DFT results

Q: What does DFT (r2SCAN) give for tungsten disilicide (WSi2) (space group I4/mmm, #139) (C11b, tension ∥ [001], all other σij = 0) (remark: past the first instability in r2SCAN)?
A: The minimum acoustic wave modulus ρv_min² (10% strain in tension) is 97.9 GPa and the minimum acoustic wave modulus ρv_min² (15% strain in tension) is 32.8 GPa.

Q: What does DFT (r2SCAN) give for tantalum metal (Ta) (space group Im-3m, #229) (under uniaxial strain perpendicular to (110), in-plane lattice parameters fixed)?
A: The minimum acoustic wave modulus ρv_min² (6% strain in tension) is 35.8 GPa.